Q: What does G0W0@ωB97X-D3(BJ)//ωB97X-D3(BJ) give for gaseous InCl2(SMe) (name: dichloro(methanethiolato)indium) (remark: not checked against measurements)?
A: The ionization energy of occupied level 8, counted from the highest, degenerate levels grouped is 15.6 eV, the ionization energy of occupied level 9, counted from the highest, degenerate levels grouped is 20.6 eV, the ionization energy of occupied level 10, counted from the highest, degenerate levels grouped is 24.2 eV, the ionization energy of occupied level 11, counted from the highest, degenerate levels grouped is 24.7 eV, the ionization energy of occupied level 12, counted from the highest, degenerate levels grouped is 25.9 eV and the ionization energy of occupied level 13, counted from the highest, degenerate levels grouped is 25.9 eV.

Q: What does G0W0@ωB97X-D3(BJ)//ωB97X-D3(BJ) give for gaseous SnF4(SMe2) (name: (dimethyl sulfide)tetrafluorotin) (remark: not checked against measurements)?
A: The ionization energy of occupied level 8, counted from the highest, degenerate levels grouped is 15.7 eV, the ionization energy of occupied level 9, counted from the highest, degenerate levels grouped is 15.9 eV, the ionization energy of occupied level 10, counted from the highest, degenerate levels grouped is 16.0 eV, the ionization energy of occupied level 11, counted from the highest, degenerate levels grouped is 16.3 eV, the ionization energy of occupied level 12, counted from the highest, degenerate levels grouped is 16.8 eV and the ionization energy of occupied level 13, counted from the highest, degenerate levels grouped is 17.0 eV.

Q: What does G0W0@ωB97X-D3(BJ)//ωB97X-D3(BJ) give for gaseous GaCl2(dmp) (name: dichloro(3-dimethylaminopropyl)gallium) (remark: not checked against measurements)?
A: The ionization energy of occupied level 8, counted from the highest, degenerate levels grouped is 12.8 eV, the ionization energy of occupied level 9, counted from the highest, degenerate levels grouped is 13.6 eV, the ionization energy of occupied level 10, counted from the highest, degenerate levels grouped is 14.1 eV, the ionization energy of occupied level 11, counted from the highest, degenerate levels grouped is 14.4 eV, the ionization energy of occupied level 12, counted from the highest, degenerate levels grouped is 15.1 eV and the ionization energy of occupied level 13, counted from the highest, degenerate levels grouped is 15.8 eV.

Q: What does G0W0@ωB97X-D3(BJ)//ωB97X-D3(BJ) give for gaseous Zn(OMe)2 (name: dimethoxozinc) (remark: not checked against measurements)?
A: The ionization energy of occupied level 8, counted from the highest, degenerate levels grouped is 15.4 eV, the ionization energy of occupied level 9, counted from the highest, degenerate levels grouped is 17.8 eV, the ionization energy of occupied level 10, counted from the highest, degenerate levels grouped is 17.8 eV, the ionization energy of occupied level 11, counted from the highest, degenerate levels grouped is 17.8 eV, the ionization energy of occupied level 12, counted from the highest, degenerate levels grouped is 21.9 eV and the ionization energy of occupied level 13, counted from the highest, degenerate levels grouped is 22.2 eV.

Q: What does G0W0@ωB97X-D3(BJ)//ωB97X-D3(BJ) give for gaseous InCl3(NH3) (name: amminetrichloroindium) (remark: not checked against measurements)?
A: The ionization energy of occupied level 8, counted from the highest, degenerate levels grouped is 23.8 eV, the ionization energy of occupied level 9, counted from the highest, degenerate levels grouped is 24.4 eV, the ionization energy of occupied level 10, counted from the highest, degenerate levels grouped is 25.5 eV, the ionization energy of occupied level 11, counted from the highest, degenerate levels grouped is 25.7 eV, the ionization energy of occupied level 12, counted from the highest, degenerate levels grouped is 25.9 eV and the ionization energy of occupied level 13, counted from the highest, degenerate levels grouped is 30.4 eV.

Q: What does G0W0@ωB97X-D3(BJ)//ωB97X-D3(BJ) give for gaseous SiMeF3 (name: trifluoro(methyl)silane) (remark: not checked against measurements)?
A: The ionization energy of occupied level 8, counted from the highest, degenerate levels grouped is 20.1 eV, the ionization energy of occupied level 9, counted from the highest, degenerate levels grouped is 23.9 eV, the ionization energy of occupied level 10, counted from the highest, degenerate levels grouped is 37.7 eV and the ionization energy of occupied level 11, counted from the highest, degenerate levels grouped is 38.5 eV.

Task: estimate the G0W0@ωB97X-D3(BJ)//ωB97X-D3(BJ) result for gaseous CI2 (name: diiodomethylene) (remark: not checked against measurements).
Answer: ionization energy of occupied level 8, counted from the highest, degenerate levels grouped 21.7 eV and ionization energy of occupied level 9, counted from the highest, degenerate levels grouped 23.9 eV

Task: estimate the G0W0@ωB97X-D3(BJ)//ωB97X-D3(BJ) result for gaseous GaH3(C2H4) (name: (ethylene)trihydridogallium) (remark: not checked against measurements).
Answer: ionization energy of occupied level 8, counted from the highest, degenerate levels grouped 25.5 eV and ionization energy of occupied level 9, counted from the highest, degenerate levels grouped 25.7 eV

Q: What does G0W0@ωB97X-D3(BJ)//ωB97X-D3(BJ) give for gaseous SbMe2(SMe) (name: (methanethiolato)dimethylantimony) (remark: not checked against measurements)?
A: The ionization energy of occupied level 8, counted from the highest, degenerate levels grouped is 14.8 eV, the ionization energy of occupied level 9, counted from the highest, degenerate levels grouped is 16.5 eV, the ionization energy of occupied level 10, counted from the highest, degenerate levels grouped is 20.1 eV, the ionization energy of occupied level 11, counted from the highest, degenerate levels grouped is 22.0 eV, the ionization energy of occupied level 12, counted from the highest, degenerate levels grouped is 22.8 eV and the ionization energy of occupied level 13, counted from the highest, degenerate levels grouped is 23.9 eV.

Q: What does G0W0@ωB97X-D3(BJ)//ωB97X-D3(BJ) give for gaseous TeCl(NiPr2) (name: chloro(diisopropylamido)tellurium) (remark: not checked against measurements)?
A: The ionization energy of occupied level 8, counted from the highest, degenerate levels grouped is 12.3 eV, the ionization energy of occupied level 9, counted from the highest, degenerate levels grouped is 13.0 eV, the ionization energy of occupied level 10, counted from the highest, degenerate levels grouped is 13.7 eV, the ionization energy of occupied level 11, counted from the highest, degenerate levels grouped is 14.3 eV, the ionization energy of occupied level 12, counted from the highest, degenerate levels grouped is 14.7 eV and the ionization energy of occupied level 13, counted from the highest, degenerate levels grouped is 15.1 eV.

Q: What does G0W0@ωB97X-D3(BJ)//ωB97X-D3(BJ) give for gaseous InCl3(PMe3) (name: trichloro(trimethylphosphine)indium) (remark: not checked against measurements)?
A: The ionization energy of occupied level 8, counted from the highest, degenerate levels grouped is 15.6 eV, the ionization energy of occupied level 9, counted from the highest, degenerate levels grouped is 16.3 eV, the ionization energy of occupied level 10, counted from the highest, degenerate levels grouped is 16.7 eV, the ionization energy of occupied level 11, counted from the highest, degenerate levels grouped is 19.3 eV, the ionization energy of occupied level 12, counted from the highest, degenerate levels grouped is 23.2 eV and the ionization energy of occupied level 13, counted from the highest, degenerate levels grouped is 23.2 eV.

Task: estimate the G0W0@ωB97X-D3(BJ)//ωB97X-D3(BJ) result for gaseous SnMe3(OPh) (name: trimethyl(phenoxo)tin) (remark: not checked against measurements).
Answer: ionization energy of occupied level 8, counted from the highest, degenerate levels grouped 13.4 eV, ionization energy of occupied level 9, counted from the highest, degenerate levels grouped 14.1 eV, ionization energy of occupied level 10, counted from the highest, degenerate levels grouped 14.2 eV, ionization energy of occupied level 11, counted from the highest, degenerate levels grouped 14.5 eV, ionization energy of occupied level 12, counted from the highest, degenerate levels grouped 14.8 eV and ionization energy of occupied level 13, counted from the highest, degenerate levels grouped 15.2 eV

Task: estimate the G0W0@ωB97X-D3(BJ)//ωB97X-D3(BJ) result for gaseous In(MeCp)Me2 (name: dimethyl(methylcyclopentadienyl)indium) (remark: not checked against measurements).
Answer: ionization energy of occupied level 8, counted from the highest, degenerate levels grouped 13.7 eV, ionization energy of occupied level 9, counted from the highest, degenerate levels grouped 14.3 eV, ionization energy of occupied level 10, counted from the highest, degenerate levels grouped 14.4 eV, ionization energy of occupied level 11, counted from the highest, degenerate levels grouped 16.3 eV, ionization energy of occupied level 12, counted from the highest, degenerate levels grouped 17.1 eV and ionization energy of occupied level 13, counted from the highest, degenerate levels grouped 17.6 eV